DFT results

Within r2SCAN+rVV10, a surface O atom (bonded to 2 Hf, and to Ti of the adsorbate; 0.3 Å below the adsorbate-free surface's top heavy atom) beside intact adsorbed TiCl4 on clean (001)-oriented monoclinic HfO2 surface (0.95 nm⁻² coverage) (remark: the surface is metastable, as it has a lower form; at best metastable, as a reacted form is lower) is found to have a shortest bond length O-Hf of 2.28 Å, a longest bond length O-Hf of 2.41 Å and a bond length O-Ti (to the adsorbate) of 1.75 Å.